First-principles data

PBEsol predicts that Ni₂Pt₂GeSi₃ (Pm) (1/1 superlattice) has a mean Ni–neighbor distance (10 nearest neighbors) of 2.559 Å and a mean Pt–neighbor distance (10 nearest neighbors) of 2.622 Å.